Computed values

| compound | case | method | remark | result |
|---|---|---|---|---|
| bilayer of SnSSe (Se-Sn-S from the bottom) on SnSe$_{2}$ in AbC BaC stacking | sites lettered from the bottom, anions in capitals, strained to a common lattice | optB86b-vdW | not checked against measurements | calculated energy band gap 0.54 eV |
| lanthanum-doped HfO$_{2}$ in the polar Pca2_1 phase, La on 6.25% of cation sites with compensating V_O on 1.56% of O sites | (001) film at -3% biaxial strain, one quasi-random Hf30La2O63 cell, lowest unconstrained path found for polarization reversal in 32 formula units | HSE06 on r2SCAN+rVV10 geometries | - | calculated energy band gap (at the transition state) 5.23 eV |
| cubic zinc-blende Al$_{0.67}$Sc$_{0.33}$N with 2.08% of the cations substituted by Zn and 2.08% by Si | stress-free, one quasi-random Al30Sc16SiZnN48 cell | r2SCAN+rVV10 | the same calculation in HSE06 missed its lab check | calculated energy band gap (counting any defect levels) 2.78 eV |
| wurtzite AlN with Y on 33.3% of the cation sites | (0001) film at +1% biaxial strain, one quasi-random Al32Y16N48 cell, uniform polarization reversal through the layered hexagonal structure | HSE06 on r2SCAN+rVV10 geometries | - | calculated energy band gap (at the transition state) 2.61 eV |
| Zn and Sn co-doped wurtzite AlN (12.5% and 12.5% of cation sites, respectively) | stress-free, one quasi-random Al36Zn6Sn6N48 cell, uniform polarization reversal through the layered hexagonal structure | HSE06 on r2SCAN+rVV10 geometries | - | calculated energy band gap (at the transition state) 2.28 eV |
| (Zn_Ca)_4 in wurtzite CaO, 16-f.u. cell | one quasi-random cell, stress-free, space group P1 | HSE06 on r2SCAN+rVV10 geometries | not checked against measurements; the wurtzite cell's phonons weren't tested | calculated energy band gap 4.15 eV |
| terbium-doped HfO$_{2}$ in the polar Pca2_1 phase, Tb on 12.5% of cation sites with compensating V_O on 3.12% of O sites | stress-free, one quasi-random Hf28Tb4O62 cell, uniform polarization reversal with oxygen crossing the cation planes, through Pbcm | HSE06 on r2SCAN+rVV10 geometries | 4f levels left out | calculated energy band gap (at the transition state) 4.86 eV |
| tetragonal (P42/nmc) ZrO2 | clamped to the polar phase's (101) plane at +3% biaxial strain, in its own lowest orientation | HSE06 on r2SCAN+rVV10 geometries | not checked against measurements; the tetragonal cell is distorted, and is tetragonal only on average | calculated energy band gap 5.72 eV |
| Li and Ti co-doped wurtzite GaN (4.17% and 8.33% of cation sites, respectively) | stress-free, one quasi-random Ga42Ti4Li2N48 cell, uniform polarization reversal through the layered hexagonal structure | HSE06 on r2SCAN+rVV10 geometries | - | calculated energy band gap (at the transition state) 2.74 eV |
| P42/nmc-phase HfO$_{2}$ with 3.12% O-site vacancies left uncompensated | clamped to the polar phase's (111) plane at +2% biaxial strain, in its own lowest orientation, Hf32O62 cell | r2SCAN+rVV10 | not checked against measurements; the tetragonal cell is distorted, and is tetragonal only on average | calculated energy band gap (counting any defect levels) 1.52 eV |
| rutile TiO2 with 2 Ga for Ti and 1 W for Ti in 16 formula units | lowest arrangement found, stress-free, space group Fmm2 | HSE06 on r2SCAN+rVV10 geometries | not checked against measurements | calculated energy band gap 3.44 eV |
| B1-phase ZnO with Zr occupying 4.17% of the cation sites and 4.17% of the cation sites vacant for charge compensation | stress-free, one quasi-random Zn44Zr2O48 cell | HSE06 on r2SCAN+rVV10 geometries | this method missed its lab check | calculated energy band gap (counting any defect levels) 2.85 eV |
| Li and P co-doped wurtzite GaN (4.17% and 4.17% of cation sites, respectively) | stress-free, one quasi-random Ga44Li2P2N48 cell, lowest unconstrained path found for polarization reversal in 48 formula units | HSE06 on r2SCAN+rVV10 geometries | - | calculated energy band gap (at the transition state) 2.73 eV |
| B1-phase ZnO with Ga occupying 8.33% of the cation sites and 4.17% of the cation sites vacant for charge compensation | stress-free, one quasi-random Zn42Ga4O48 cell | r²SCAN | the same calculation in HSE06 missed its lab check | calculated energy band gap (counting any defect levels) 1.66 eV |
| Y-doped layered hexagonal ZnO with charge-compensating cation vacancies (Y on 12.5%, vacancies on 6.25% of cation sites), layers held flat | stress-free, one quasi-random Zn39Y6O48 cell | HSE06 on r2SCAN+rVV10 geometries | this method missed its lab check | calculated energy band gap (counting any defect levels) 2.81 eV |
| wurtzite AlN with Sr on 8.33% of the cation sites and Ge on 8.33% of the cation sites | stress-free, one quasi-random Al40Sr4Ge4N48 cell | GGA-PBEsol | the same calculation in HSE06 missed its lab check | calculated energy band gap (counting any defect levels) 2.17 eV |
| (Ga, Ta) co-doped BaZrO$_{3}$ perovskite (1 Ga and 1 Ta on Zr sites per 8 f.u.) | lowest arrangement found, stress-free, space group P4/m | DD-PBE0 on r2SCAN+rVV10 geometries | not checked against measurements; its symmetry isn't settled | calculated energy band gap 4.69 eV |
| layered hexagonal (held flat) ZnO with Ca on 8.33% of the cation sites | clamped to the wurtzite phase's (0001) plane at 0% biaxial strain, one quasi-random Zn44Ca4O48 cell | HSE06 on r2SCAN+rVV10 geometries | this method missed its lab check | calculated energy band gap (counting any defect levels) 3.09 eV |
| polar orthorhombic (Pca21) ZrO$_{2}$ with Y on 3.12% of the cation sites and H on 1.56% of the anion sites | stress-free, one quasi-random Zr31YO63H cell | GGA-PBEsol | not checked against measurements | calculated energy band gap (counting any defect levels) 3.85 eV |
| polar orthorhombic (Pca21) HfO2 with Y on 12.5% of the cation sites and compensating vacancies on 3.12% of the O sites | clamped to the polar phase's (111) plane at -2% biaxial strain, in its own lowest orientation, one quasi-random Hf28Y4O62 cell | DFT-LDA | not checked against measurements | calculated energy band gap (counting any defect levels) 3.87 eV |
| bilayer of BiTeI (Te-Bi-I from the bottom) in AbC BcA stacking | sites lettered from the bottom, anions in capitals | optB86b-vdW | not checked against measurements | calculated energy band gap 1.23 eV |
| rock salt GaN with Mg on 4.17% of the cation sites and Ta on 2.08% of the cation sites | stress-free, one quasi-random Ga45Mg2TaN48 cell | GGA-PBEsol | the same calculation in HSE06 missed its lab check | calculated energy band gap (counting any defect levels) 0.55 eV |
| layered hexagonal (held flat) Al0.75Sc0.25N with O on 6.25% of the anion sites and compensating vacancies on 2.08% of the cation sites | clamped to the wurtzite phase's (0001) plane at -3% biaxial strain, one quasi-random Al35Sc12N45O3 cell | DFT-LDA | the same calculation in HSE06 missed its lab check | calculated energy band gap (counting any defect levels) 1.82 eV |
| polar orthorhombic ZrO$_{2}$ (Pca2₁) with N on 3.12% of anion sites, charge-compensated by vacancies on 1.56% of O sites | (111) film at +2% biaxial strain, Zr32O61N2 cell, lowest unconstrained path found for polarization reversal in 32 formula units | HSE06 on r2SCAN+rVV10 geometries | - | calculated energy band gap (at the transition state) 4.78 eV |